amorphous GeO2, over 5 cells of 108 atoms
functional: r2SCAN+rVV10
remark: a learned potential made the glass
theoretical median gap at Γ with tail states: 3.68 eV